Calculated properties

Q: What does HSE06 give for F on O's site next to Sn on Zn's site in wurtzite ZnO [P63mc] (in its lowest form at each charge) (remark: not checked against measurements)?
A: The change in defect formation energy at -1.5% volumetric strain under hydrostatic deformation, charge state +1, Fermi level at the VBM is 167 meV, the change in defect formation energy at +1.5% volumetric strain under hydrostatic deformation, charge state +1, Fermi level at the VBM is -166 meV, the strain-induced shift in formation energy under -2% in-plane biaxial strain on (001), q = +1, EF = E_VBM is 289 meV, the strain-induced shift in formation energy under +2% in-plane biaxial strain on (001), q = +1, EF = E_VBM is -328 meV, the change in defect formation energy at -1% strain under uniaxial stress along [100] for charge state +1, most favorable orientation, Fermi level at the VBM is 36 meV and the change in defect formation energy at +1% strain under uniaxial stress along [100] for charge state +1, most favorable orientation, Fermi level at the VBM is -41 meV.

Task: estimate the G0W0@ωB97X-D3(BJ)//ωB97X-D3(BJ) result for gaseous ZrCpF (name: (cyclopentadienyl)fluorozirconium) (remark: not checked against measurements).
Answer: ionization energy of occupied level 7, counted from the highest, degenerate levels grouped 14.1 eV, ionization energy of occupied level 8, counted from the highest, degenerate levels grouped 14.2 eV, ionization energy of occupied level 9, counted from the highest, degenerate levels grouped 18.0 eV, ionization energy of occupied level 10, counted from the highest, degenerate levels grouped 18.4 eV, ionization energy of occupied level 11, counted from the highest, degenerate levels grouped 22.9 eV and ionization energy of occupied level 12, counted from the highest, degenerate levels grouped 27.2 eV

Task: estimate the r2SCAN+rVV10 result for pristine CoSi2(111) slab with Si-Co-Si trilayer termination after S adsorption at 12.8 per nm² (lateral cell area of 1.10 nm²) (remark: a rebuilt layer, which a real surface needn't reach).
Answer: φ 5.54 eV and modification-induced work function change, ΔΦ 0.21 eV

Task: estimate the PBEsol ΔSCF on r2SCAN+rVV10 geometries result for a surface Ga atom (bonded to 3 O, and to N of the adsorbate; 1.1 Å below the adsorbate-free surface's top heavy atom) beside intact adsorbed SiH2(NEt2)2 on OH-terminated amorphous InGaZnO4 (6.9 OH nm⁻²) (surface concentration Γ = 0.43 nm⁻²) (remark: its lab check passed, but had no case like this; one small patch, and a learned potential made the glass; the surface is metastable, as it has a lower form; at best metastable, as a reacted form is lower; a bond of the surface opens).
Answer: Ga 2p3/2 binding energy shift relative to the substrate peak 0.50 eV

Task: estimate the ωB97M-V/SMD//B3LYP-D4 with no outer waters result for the complexation reaction [Zr(OH)4(H2O)2] + C3H7NO2 ⇌ [Zr(C3H7NO2)(OH)4(H2O)] + H2O in aqueous medium (ligand, in any protonation state: β-alaninate) (remark: not checked against measurements, and ωB97M-V/SMD's mean absolute error on binding constants is 9.3 log units).
Answer: decimal logarithm of the equilibrium constant K at 25 °C 3.2 and ΔrG° at 25 °C -18.0 kJ mol⁻¹

Q: What does GGA-PBEsol give for polar orthorhombic (Pca21) Hf0.5Zr0.5O2 with Al on 6.25% of the cation sites and F on 3.12% of the anion sites (cell relaxed to zero stress, single Hf15Zr15Al2O62F2 SQS, all units switched together through Pbcm, oxygen penetrating the cation planes) (remark: the same calculation in r2SCAN+rVV10 missed its lab check; real films switch at far lower fields)?
A: The intrinsic Ec from the steepest slope of the path (forward) is 14.2 MV/cm and the intrinsic Ec from the steepest slope of the path (backward) is 14.2 MV/cm.

Q: What does HSE06 give for Sn_W–H_ad defect pair in a free-standing trigonal-prismatic (2H) WSe2 monolayer?
A: The most positive thermodynamically stable charge is 1 e and the stable charge state, min. is -1 e.

Task: estimate the G0W0@ωB97X-D3(BJ)//ωB97X-D3(BJ) result for gaseous Hf(NH2)2(NMe2) (name: diamido(dimethylamido)hafnium) (remark: not checked against measurements).
Answer: ionization energy of occupied level 1, counted from the highest, degenerate levels grouped 5.7 eV, ionization energy of occupied level 2, counted from the highest, degenerate levels grouped 8.4 eV, ionization energy of occupied level 3, counted from the highest, degenerate levels grouped 9.5 eV, ionization energy of occupied level 4, counted from the highest, degenerate levels grouped 9.6 eV, ionization energy of occupied level 5, counted from the highest, degenerate levels grouped 11.2 eV and ionization energy of occupied level 6, counted from the highest, degenerate levels grouped 12.3 eV

Q: What does LAK + Landauer transport give for Si at the Σ9 (114)[1-10] symmetric tilt grain boundary in bcc W (substituting for W, 2.35 solute atoms per nm²) (remark: the same calculation in r2SCAN missed its lab check on pure metals' clean boundaries; may not be converged; the boundary changed form in its last relaxation)?
A: The change in specific resistance relative to the clean grain boundary is 0.080 fΩ m², the RA is 1.62 fΩ m², the mean electron reflectance is 55.4 % and the Landauer conductance per unit area is 0.3414 ×10¹⁵ S/m².

Q: What does r²SCAN give for C on O's site next to Mg on Zr's site in monoclinic ZrO2 [P21/c] (charge -2, at a 3-fold site of O, C1 symmetry)?
A: The d(C–O) at the defect is 1.532 Å and the net spin magnetic moment is 0 Bohr magnetons.

Task: estimate the LAK on r2SCAN geometries result for a Ga atom (bonded to 5 O; 3.58 Å from the defect) at interstitial H (charge -1; as H on metal; nearest metals In at 1.9 Å, In at 2.3 Å, Ga at 3.0 Å, Ga at 3.1 Å and In at 3.2 Å) in amorphous indium gallium oxide with an atomic In:Ga ratio of 2:1 (remark: such values missed their lab check; a learned potential made the glass; usually not the lowest form at this charge).
Answer: ⁷¹Ga quadrupolar coupling constant C_Q 14.0 MHz

Q: What does detailed balance with unit sticking on optB88-vdW//rev-vdW-DF2 give for CH4 on the Al/Cu-terminated (101) facet of the θ phase of CuAl2 (remark: the same calculation in rev-vdW-DF2 missed its lab check on binding energies)?
A: The log10(kd/s⁻¹) for desorption at 200 °C is 10.9, the log10(kd/s⁻¹) for desorption at 300 °C is 11.0 and the log10(kd/s⁻¹) for desorption at 400 °C is 11.0.

Q: What does ωB97M-V/SMD//B3LYP-D4 with no outer waters give for [ScF2(OH)(H2O)3]⁰(aq) (geometry: distorted octahedral, multiplicity: 1)?
A: The lowest Wiberg index of any scandium–fluorine bond is 0.61, the greatest Wiberg index W(Sc–F) is 0.62, the Sc–OH Wiberg bond index is 0.73, the smallest WBI between Sc and a coordinated water molecule is 0.25 and the greatest Sc–Ow Wiberg index among the water ligands is 0.26.

Q: What does r2SCAN+rVV10 on rev-vdW-DF2 geometries give for an ordered monolayer of the phosphonic acid C10H6F17O3P (R-PO(OH)2 → RPO3* + H2, R = 1H,1H,2H,2H-perfluorodecyl) on clean gold (111) surface (grafting density 2.29 molecules/nm², 1 per simulation cell) (remark: this kind of calculation missed its lab check; such changes were mostly too negative; without the herringbone reconstruction)?
A: The work function shift relative to the uncoated surface is 1.79 eV.

Task: estimate the r2SCAN+rVV10//rev-vdW-DF2 result for the splitting of surface-bound Ni(CH2CHCH2)2 into adsorbed Ni(CH2CHCH2)(CH2CHCH) and one hydrogen adatom on the silicon-terminated (111) face of NiSi2 precovered with 7.8 chlorine atoms per square nanometer (simulation cell of 1.15 nm² in the surface plane) (remark: the same calculation in rev-vdW-DF2 missed its lab check on clean surfaces' barriers; it may split as it lands; the surface itself rearranges; the layer rearranges into a higher form than its reference, and a lower one may exist).
Answer: activation barrier relative to the adsorbed reactant 2.24 eV

Q: What does HSE06-D3(BJ)//r2SCAN+rVV10 with a ωB97M-V cluster correction give for the reaction O-SiH2I* + OH → O-SiHI* + H2O (hydrogen abstraction by a radical; following O-H* + SiH2I2 → O-SiH2I* + HI; the grafted Si is bonded to one O of the surface) on α-cristobalite SiO2(101) with 4.9 single silanols per nm² (1.63 nm² cell) (remark: not checked against measurements; no other adsorption site was searched)?
A: The adsorption energy prior to reaction (negative values indicate binding) is -0.33 eV.

Q: What does HSE06 give for O on C's site next to S on C's site in 4H-SiC [P63mc] (in its lowest form at each charge) (remark: not checked against measurements)?
A: The relaxation volume at charge +1, Fermi level at the top of the valence band is 11.3 Å^3, the relaxation volume in charge state +1 with the Fermi level at the conduction band minimum is 11.6 Å^3, the dE_f/dε_∥ ((001) biaxial strain, tension positive, charge state +1, EF = E_VBM) is -346 meV/%, the strain derivative of the defect formation energy for uniaxial stress along [100] (tensile strain positive), charge state +1, EF at the VBM, minimum over defect orientations is -250 meV/% and the max ∂E_form/∂ε for [100] uniaxial stress, tension positive, maximum taken over orientations, charge state q = +1, εF = VBM is -56 meV/%.

Q: What does DD-r2SCAN give for a Mo substitutional on Ga in beta-gallium(III) oxide (Ga site with O coordination number 6 and average bond distance 2.00 Å, supercell moment 2 μB for charge +1, 3 μB for charge 0) (remark: such values missed their lab check)?
A: The E_rel (q = +1, from the q = 0 geometry) is 1.04 eV, the Huang-Rhys parameter for charge state +1, from the relaxed geometry of charge state 0 is 17, the effective mode energy in charge state +1, one-dimensional +1/0 configuration coordinate is 56 meV, the E_rel (q = 0, from the q = +1 geometry) is 1.07 eV, the Huang-Rhys parameter for charge state 0, from the relaxed geometry of charge state +1 is 18 and the effective mode energy in charge state 0, one-dimensional +1/0 configuration coordinate is 53 meV.

Q: What does HSE06 give for interstitial O near the interface of amorphous Al2O3 on amorphous InGaZnO4 (3.0 Å into the amorphous InGaZnO4 from interface 2, bonded to 1 In + 1 O + 1 Zn at charge 0, bonded to 1 Al + 2 In + 1 Zn at charge -2) (remark: one site in one model; includes a wider rearrangement of the stack; not converged with the cell's size; its depth differs with its charge; this method missed its lab check; includes rebonding)?
A: The mass-weighted atomic displacement on charge capture or emission, ΔQ (0/-2) is 23.3 amu^½ Å.

Q: What does GGA-PBEsol give for a 3-atom Ru cluster on Si(111), with one H on each top Si atom (lowest form found, including any reaction with the surface) (remark: the same calculation in r2SCAN+rVV10 missed its lab check; an atom lies within the surface; the lowest form lies wholly beneath the top layer; it reacts with the surface, and a lower structure may well be missing)?
A: The −E_form per atom of the adsorbed cluster, relative to isolated adatoms (positive = stable) is 0.68 eV and the energy per atom relative to the bulk metal is 0.81 eV.

Task: estimate the HSE06 result for a Si dangling bond with three C neighbors and an added Cl atom near the 4H-SiC(0001)/Al2O3 interface (0.9 Å inside 4H-SiC from interface 1, Al2O3/4H-SiC on the (0001) Si face) (remark: one site in one model; the site was built around H, so may be tight; a lower structure may be missing; not checked against measurements).
Answer: chlorine binding energy (positive when bound, relative to the free atom) for a charge-conserving reaction at q = 0 2.67 eV, Cl binding energy EB w.r.t. the free atom in the p-type limit (EF at the VBM of 4H-SiC, positive means bound) 1.02 eV, Cl binding energy Eb (free-atom reference, positive if bound, EF at 4H-SiC midgap) 2.58 eV and Cl binding energy relative to the gas-phase atom (positive when bound, electron chemical potential at the 4H-SiC CBM) 2.06 eV

Task: estimate the HSE06 on r2SCAN geometries result for an In atom (neighbours O at 2.02, 2.11, 2.20, 2.26 and 2.28 Å; nearest metal Zn at 2.96 Å; 2.24 Å from the defect) at an O vacancy with one H 2.1 Å away (charge 0; as H on metal; the missing O was bonded to 1 In, 1 Ga and 2 Zn; the metals nearest to the vacant site are Zn at 1.6 Å, Zn at 1.9 Å, In at 2.2 Å, Ga at 3.0 Å and Ga at 3.5 Å) in amorphous In-Ga-Zn oxide (In:Ga:Zn = 1:1:2) (remark: not checked against measurements; a learned potential made the glass; it may ionize in a larger cell; this method's Ga and In couplings were 30 to 70% too small in two measured radicals; the isotropic part lacks core polarization; this form is never the stable one in HSE06).
Answer: isotropic hyperfine constant A_iso of ¹¹⁵In 210 MHz, weakest principal hyperfine coupling to the indium-115 nucleus 190 MHz, principal ¹¹⁵In hyperfine coupling constant of intermediate magnitude 194 MHz and principal value of A(¹¹⁵In) with the largest magnitude 245 MHz

Q: What does r²SCAN give for a H–H defect pair (H_i–H_i) in c-boron nitride (charge 0, C3v symmetry, local vibrational mode: the 3rd highest of 3, a bend or wag of H across its bond to B, 2-fold degenerate)?
A: The fraction of the mode's kinetic energy on the defect H atom nearest to B is 0.94.

Q: What does ωB97X-D3(BJ) give for the product complex of the gas-phase ligand exchange InHCl2 + AlH3 → InH2Cl + AlH2Cl (singlet)?
A: The Al–Cl separation for the bond created by the reaction is 2.10 Å and the Al–Cl Mayer BO (bond made in the reaction) is 1.16.